Computed values

Sn₂Cu in Fm3̄m, no. 225 was studied in HSE12s, where its shear modulus (Hill average) equals 12.06 GPa, its Young's modulus (Hill average) equals 34.08 GPa, its elastic constant C11 equals 101.3 GPa, its elastic constant C12 equals 46.97 GPa, its elastic constant C44 equals 6.51 GPa and its Poisson's ratio (Hill average) equals 0.413. Within DFT (PBEsol), Al₆Ba₄O₁₂S in I4̄3m, no. 217 is found to have a shear modulus (Hill average) of 36.81 GPa, a Young's modulus (Hill average) of 96.47 GPa, an elastic constant C11 of 120.4 GPa, an elastic constant C12 of 66.87 GPa and an elastic constant C44 of 45.57 GPa. In₄IrSc₅ in P4/mmm, no. 123 was studied in MACE-MPA-0 (machine-learned potential), where its shear modulus (Hill average) equals 35.97 GPa, its Young's modulus (Hill average) equals 92.29 GPa, its elastic constant C11 equals 111.5 GPa, its elastic constant C12 equals 38.12 GPa, its elastic constant C13 equals 62.10 GPa and its elastic constant C33 equals 89.65 GPa. Within SevenNet-l3i5 (machine-learned potential), InCaSbSe in R3m, no. 160 is found to have a shear modulus (Hill average) of 3.50 GPa, a Young's modulus (Hill average) of 10.12 GPa, an elastic constant C11 of 43.71 GPa, an elastic constant C12 of 24.87 GPa, an elastic constant C13 of 22.45 GPa and an elastic constant C33 of 45.22 GPa.